crystal	space group	case	method	remark	result	experiment
CdZnSi2Sb4	I-4	-	PBEsol	-	volume 28.4 Å^3/atom	-
Li₄CdN₂	R3̄m, No. 166	-	r2SCAN	-	electron band mass 0.61 m_e	-
Ga₂O₃	Pbcn, No. 60	-	PBEsol	-	total (electronic + ionic) dielectric constant 16.6	Ga2O3 (β, monoclinic, C2/m): static permittivity = 10
Mo3WN4	P-6m2	-	r2SCAN	-	lowest zone-centre optic mode frequency (negative when imaginary) 117.1 cm⁻¹	-
Ba₂Sr₂As₂O	I4/mmm, No. 139	-	r2SCAN	-	electron band mass 0.25 m_e	-
Ba₃SrTa₂O₉	P3̄m1, No. 164	(0001)-plane biaxial strain: +2%, cell clamped out of plane	HSE12s	-	theoretical minimum direct band gap 5.134 eV	-
TiTa2Nb3N6	P3m1	-	HSE06	-	ΔH_f -1.32 eV per atom	-
In₄NP₂As	Pmm2, No. 25	-	GFN1-xTB (tight binding)	-	lowest zone-centre optic mode frequency (negative when imaginary) 21.43 cm⁻¹	-
NiAs-type MgTe	P63/mmc	+1.5% shear strain between [1-100] and [11-20]	PBEsol	without LO-TO splitting	highest-frequency Γ mode without LO–TO splitting 306 cm⁻¹	-
InAl₃BN₅	R3m, No. 160	-	PET-OMat-S (machine-learned potential)	-	ΔH_f -0.80 eV per atom	-
α-ThSi2-type LaSi₂	-	-	HISS	-	volume 21.6 Å^3/atom	-
Ti₄Ni₄In₂SbAs	I4̄, No. 82	-	PBEsol	-	elastic stiffness constant C13 90.93 GPa; elastic stiffness constant C33 239.8 GPa; elastic stiffness constant C44 70.35 GPa; Poisson's ratio (Hill) 0.278; longitudinal sound velocity v_l (polycrystalline) 5.722 km s⁻¹; v_t (polycrystal) 3.174 km s⁻¹	-
LaZrAu2Ge2	P-3m1	-	r2SCAN	-	average DOS within approximately ±0.2 eV of the Fermi level 0.678 states/eV per atom	-
CaBiAsO₆	P312, No. 149	-	LDA	-	orientationally averaged effective hole mass (harmonic average) 3.639 m_e	-
B₄N₃P	P3m1, No. 156	-	LDA	-	ΔH_f -0.88 eV per atom	-
HfInSe	P4/nmm, No. 129	-	SCAN	-	volume 21.0 Å^3/atom	-